DFT results

Formula, Space group, System, Functional, Remark, Result
tungsten silicide (WSi2), I4/mmm, Ni interstitial, r2SCAN meta-GGA, not checked against measurements; may not be converged with the cell's size, solution energy (against bulk Ni) 1.78 eV
OH-terminated amorphous TiO2 (4.1 OH nm⁻²), -, "reaction O-H* + MoOF4 → O-MoOF3* + HF, lateral cell area 1.46 nm², under 10 Pa of gas", transition-state theory on optB88-vdW//r2SCAN+rVV10, r2SCAN+rVV10 missed its lab check on sticking probabilities; one patch of a glass that a learned potential made, Arrhenius activation energy of the reaction from the adsorbed state (250 °C) 0.51 eV; log10 of the rate constant of the reaction from the adsorbed state in s⁻¹ (250 °C) 7.7; log10 of the reverse rate constant in s⁻¹ (250 °C) 11.3; log10 of the reaction probability per collision (250 °C) -0.1
"indium and tantalum co-doped tetragonal-phase ZrO2 (P42/nmc), at 12.5% and 12.5% of cation sites, respectively", -, "cell and ions relaxed to zero stress, single Zr24In4Ta4O64 SQS cell", HSE06 on r2SCAN+rVV10 geometries, not checked against measurements, computed band gap (counting any defect levels) 5.4 eV
single Cu adatom on W(110) covered by one pseudomorphic Pt layer, -, -, transition-state theory on PBEsol with r2SCAN+rVV10's prefactor, not checked against measurements; the added element's arrangement is assumed, rate per path of hopping in the easiest direction (25 °C) 5.3e+06 s⁻¹; rate per path of hopping in the easiest direction (100 °C) 6.5e+07 s⁻¹; rate per path of hopping in the easiest direction (250 °C) 1.1e+09 s⁻¹; rate per path of hopping in the easiest direction (400 °C) 5.6e+09 s⁻¹